Computed values

ScInS2 [#160] / DFT (r2SCAN) / m_e* (∥ ab) 0.42 m0 / electron mass parallel to the c-axis 0.39 m0
LaRhSi [#129] / DFT (r2SCAN) / EFG V_zz (La) -6.04 ×10²¹ V/m² / quadrupole asymmetry parameter for lanthanum 0.00 / abs(C_Q) for La 30.1 MHz / highest ν_NQR(La) 6.45 MHz / EFG V_zz (Rh) -6.23 ×10²¹ V/m² / quadrupole asymmetry parameter for rhodium 0.00
La2InGaO6 [#14] / DFT (r2SCAN) / band gap pressure coefficient 58.4 meV/GPa / calculated band gap volume deformation potential -9.84 eV / calculated dE_g^dir/d ln V -8.80 eV / bulk modulus B 168 GPa
K2InVI6 [#146] / r2SCAN+U+rVV10 / magnetization M 0.0 μB/atom
CeRuAl [Pnma] / DFT (r2SCAN) / Ce 5d PDOS per atom integrated over occupied states 2.5 / centroid of the occupied Ce 5d PDOS (E_F = 0) -2.59 eV / Ce 4f PDOS per atom integrated over occupied states 1.1 / centroid of the occupied Ce 4f PDOS (E_F = 0) -1.16 eV / Ru 4d PDOS per atom integrated over occupied states 7.4 / centroid of the occupied Ru 4d PDOS (E_F = 0) -2.36 eV
congolite (Fe3B7O13Cl) / r2SCAN+U shifted to the HSE06 gap / n(0) 1.74 / ε_inf 3.03 / refractive index at 589 nm 1.76 / zero-frequency electronic birefringence Δn(0) 0.024 / refractive-index anisotropy at 589 nm 0.025 / constringence 58; vs observed: refractive index = 1.731 (congolite, at 589 nm, along c)
CuMn3Cr8S16 [#160] / DFT (r2SCAN) (remark: metallic, and in good metals electrons carry most of the heat) / Pugh ratio (K/G) 2.73 / longitudinal wave velocity 6.01 km/s / transverse elastic wave velocity v_t 2.98 km/s / Debye velocity 3.35 km/s / θ_D 379 K / lower limit of lattice thermal conductivity 0.97 W/mK
Nb2Co3Ru3 [Pmmm] / DFT (r2SCAN) (remark: metallic, and in good metals electrons carry most of the heat) / Pugh ratio (K/G) 1.88 / longitudinal wave velocity 6.03 km/s / transverse elastic wave velocity v_t 3.36 km/s / Debye velocity 3.75 km/s / θ_D 468 K / lower limit of lattice thermal conductivity 1.3 W/mK
Sc3Ru2Ir [#164] / DFT (r2SCAN) / shortest Sc–Ru bond length 2.74 Å / shortest Sc–Ir bond length 2.76 Å
Mg3RuRh2Sn3 [#189] / DFT (r2SCAN) / C_abs/V of a small sphere in water (400–700 nm) 21 μm²/μm³ / C_abs/V of a small sphere in water (700–1350 nm) 5.9 μm²/μm³
RaSrF4 [I41/amd] / DFT (r2SCAN) / average partial charge on radium by Bader partitioning 1.74 e / average partial charge on strontium by Bader partitioning 1.73 e / average partial charge on fluorine by Bader partitioning -0.87 e
HfPtAu2 [#59] / DFT (r2SCAN) / Hf-5d N(E_F) per eV per Hf atom 0.52 / Pt-5d N(E_F) per eV per Pt atom 0.15 / Au-5d N(E_F) per eV per Au atom 0.12